Q: What does DFT (PBEsol) give for the Ru<sub>Ge</sub> defect in rutile germanium oxide [P4<sub>2</sub>/mnm, no. 136] (1 of 8 replaced)?
A: The net magnetic moment of the simulation cell (spin only) is 2 μB.

Task: estimate the AM05 result for Si substituting for N (site 4 of 5) in ScAl4N5 [Cm] (1 in 15).
Answer: net magnetic moment of the simulation cell (spin only) 0.998 μB and largest on-site spin moment 0.205 μB

Task: estimate the LDA (VWN) result for the V<sub>Rh</sub><sup>0</sup> defect in FePtRh<sub>2</sub> [P4/mmm, no. 123] (32 atoms/cell) (remark: doubtful).
Answer: net magnetic moment of the simulation cell (spin only) 30.62 μB

Q: What does v2-sregTM give for TaFe4Rh [F-43m]?
A: The net magnetic moment of the simulation cell (spin only) is 28.96 μB and the largest on-site spin moment is 1.813 μB.

Q: What does r2SCAN+D3(BJ) give for the Sn<sub>P</sub> defect in rhabdophane-type lanthanum(III) phosphate (1 of 6 replaced)?
A: The net magnetic moment of the simulation cell (spin only) is 1 μB and the largest on-site spin moment is 0.103 μB.

Q: What does r2SCAN meta-GGA give for the Te<sub>Cl</sub> defect in CClLa<sub>2</sub>N<sub>3</sub> [Cmmm, no. 65] (1 of 4 replaced) (remark: doubtful)?
A: The net magnetic moment of the simulation cell (spin only) is 0.334 μB and the largest on-site spin moment is 0.139 μB.

Q: What does r2SCAN meta-GGA give for a neutral Zn-on-Na antisite in post-perovskite NaZnF3 [Cmcm] (30-atom cell)?
A: The net magnetic moment of the simulation cell (spin only) is 0.926 μB and the largest on-site spin moment is 0.353 μB.

Task: estimate the r2SCAN+D3(BJ) result for the Te<sub>Ta</sub> defect in lanthanum orthotantalate (LaTaO<sub>4</sub>) [Cmc2<sub>1</sub>, no. 36] (25% Te substitution).
Answer: net magnetic moment of the simulation cell (spin only) 1 μB and largest on-site spin moment 0.175 μB

Q: What does r2SCAN+D3(BJ) give for the point defect Mg_Na in rhombohedral sodium hexafluorobismuthate [R-3] (substitution level 1/4) (remark: doubtful)?
A: The net magnetic moment of the simulation cell (spin only) is 0.481 μB and the largest on-site spin moment is 0.029 μB.

Task: estimate the r2SCAN+rVV10 result for a neutral Cd vacancy (site 2 of 3) in Cd3HgZn2Se6 [Cm] (36-atom cell) (remark: doubtful: the moment doesn't fit the electron count, so bands are partly filled on this k-mesh).
Answer: net magnetic moment of the simulation cell (spin only) 0.500 μB and largest on-site spin moment 0.070 μB

Task: estimate the vdW-DF2 result for the Pd<sub>Y</sub> defect in orthorhombic yttrium nickelate (1 of 8 replaced).
Answer: net magnetic moment of the simulation cell (spin only) 6.873 μB

Q: What does r2SCAN+rVV10 give for Ag substituting for Si (site 1 of 2) in SiO2 [Ibam] (1 in 18)?
A: The net magnetic moment of the simulation cell (spin only) is 1 μB and the largest on-site spin moment is 0.168 μB.

Q: What does v2-sregTM give for the Sc<sub>Nb</sub> defect in cation-ordered rock-salt trilithium niobate (1 of 4 replaced)?
A: The net magnetic moment of the simulation cell (spin only) is 1.995 μB and the largest on-site spin moment is 0.462 μB.

Task: estimate the r2SCAN+rVV10 result for F substituting for O (2-fold site) in Ba5Cr5O14 [P-3m1] (1 in 14) (remark: not the ground state).
Answer: net magnetic moment of the simulation cell (spin only) 13 μB and largest on-site spin moment 2.524 μB

Task: estimate the r2SCAN+D3(BJ)-ATM result for the Te<sub>I</sub> defect in Ac<sub>3</sub>IO<sub>4</sub> [P4/mmm, no. 123] (1 of 4 replaced).
Answer: net magnetic moment of the simulation cell (spin only) 1 μB and largest on-site spin moment 0.428 μB

Q: What does DFT (PBEsol) give for the W<sub>Si</sub> defect in Cu<sub>2</sub>MgSe<sub>4</sub>Si [Pmn2<sub>1</sub>, no. 31] (25% W substitution)?
A: The net magnetic moment of the simulation cell (spin only) is 2 μB and the largest on-site spin moment is 1.107 μB.

Q: What does PBEsol+SOC give for the Sn<sub>i</sub><sup>0</sup> defect in O<sub>6</sub>SnV<sub>2</sub> [P-31m, no. 162] (27 atoms/cell) (remark: doubtful: the result may owe much to the strain of another method's geometry)?
A: The net magnetic moment of the simulation cell (spin only) is 6.904 μB and the largest on-site spin moment is 1.028 μB.

Task: estimate the HSE06 hybrid DFT result for the Ti<sub>Y</sub> defect in Ba<sub>2</sub>CaTe<sub>4</sub>Y [P2/m, no. 10] (1 of 4 replaced).
Answer: net magnetic moment of the simulation cell (spin only) 1.944 μB and largest on-site spin moment 1.853 μB

Q: What does DFT (PBEsol) give for a neutral Ar interstitial in Zr6MnS2 [P31m] (27-atom cell) (remark: doubtful)?
A: The net magnetic moment of the simulation cell (spin only) is 0.000 μB.

Q: What does r2SCAN+rVV10 give for C substituting for N (next to 1 Ge and 3 Si) in ZrGe2Si3N8 [Imm2] (1 in 16)?
A: The net magnetic moment of the simulation cell (spin only) is 1 μB and the largest on-site spin moment is 0.293 μB.

Task: estimate the DFT-LDA result for the C<sub>Ga</sub> defect in chalcopyrite copper thiogallate [I-42d, no. 122] (25% C substitution).
Answer: net magnetic moment of the simulation cell (spin only) 0.947 μB and largest on-site spin moment 0.174 μB

Task: estimate the DFT (PBEsol) result for As substituting for Si (site 5 of 5) in Sn4Ge3Si5 [P3m1] (1 in 15) (remark: doubtful).
Answer: net magnetic moment of the simulation cell (spin only) 0.494 μB and largest on-site spin moment 0.031 μB

Task: estimate the WC result for the V<sub>H</sub><sup>0</sup> defect (site 3 of 3) in β-B<sub>2</sub>CaH<sub>8</sub> [P4<sub>2</sub>/m, no. 84] (44 atoms/cell).
Answer: net magnetic moment of the simulation cell (spin only) 1 μB and largest on-site spin moment 0.492 μB

Task: estimate the r2SCAN meta-GGA result for a vanadium-on-Mo substitution in CaMo<sub>2</sub>O<sub>4</sub> [Imma, no. 74] (1 of 8 replaced).
Answer: net magnetic moment of the simulation cell (spin only) 1 μB and largest on-site spin moment 1.665 μB

Q: What does HSE06 hybrid DFT give for the V<sub>Ga</sub><sup>0</sup> defect (site 6 of 7) in As<sub>2</sub>Ga<sub>7</sub>N<sub>2</sub>P<sub>3</sub> [P1, no. 1] (28 atoms/cell) (remark: doubtful)?
A: The net magnetic moment of the simulation cell (spin only) is 1 μB.

Task: estimate the r2SCAN meta-GGA result for Fe substituting for In (site 3 of 5) in In8PAs7 [Amm2] (1 in 16).
Answer: net magnetic moment of the simulation cell (spin only) 5 μB and largest on-site spin moment 3.612 μB

Q: What does DFT (PBEsol) give for the V<sub>Ir</sub><sup>0</sup> defect in CoIr [I4<sub>1</sub>/amd, no. 141] (36 atoms/cell) (remark: doubtful)?
A: The net magnetic moment of the simulation cell (spin only) is 17.79 μB.

Task: estimate the N12 result for the Co<sub>Mg</sub> defect in antifluorite magnesium methanide (1 of 32 replaced) (remark: doubtful: the moment doesn't fit the electron count, so bands are partly filled on this k-mesh).
Answer: net magnetic moment of the simulation cell (spin only) 2.844 μB and largest on-site spin moment 1.772 μB

Task: estimate the DFT (PBEsol) result for the Re<sub>Si</sub> defect in chalcopyrite cadmium silicon diarsenide (1 of 8 replaced) (remark: doubtful).
Answer: net magnetic moment of the simulation cell (spin only) 0.106 μB and largest on-site spin moment 0.053 μB

Q: What does DFT (PBEsol) give for Fe substituting for Mn in KMnF3 [I4/mcm] (1 in 8)?
A: The net magnetic moment of the simulation cell (spin only) is 1 μB and the largest on-site spin moment is 4.263 μB.

Task: estimate the PBEsol+SOC result for the V<sub>Y</sub><sup>0</sup> defect in yttrium selenide fluoride (YSeF) [P4/nmm, no. 129] (24 atoms/cell) (remark: doubtful).
Answer: net magnetic moment of the simulation cell (spin only) 0.079 μB and largest on-site spin moment 0.026 μB

Q: What does DFT (PBEsol) give for the Al<sub>Fe</sub> defect in FeNa<sub>2</sub>Se<sub>2</sub> [Ibam, no. 72] (1 of 6 replaced) (remark: not the ground state)?
A: The net magnetic moment of the simulation cell (spin only) is 19 μB and the largest on-site spin moment is 3.152 μB.